| compound | space group | case | method | remark | result |
|---|---|---|---|---|---|
| MgLa2Sn9 | P4/mmm | neutral Sn vacancy defect (site 2 of 4), relative to the pure elements, supercell of 24 atoms | optB86b-vdW | doubtful: it includes the strain energy of another functional's geometry | defect formation enthalpy ΔH_f 1.3 eV |
| NbW2S5Te | Cm | 2D form, 2L | mBEEF | - | density of states N(E) averaged over approximately E_F ± 0.2 eV 0.347 states/eV per atom |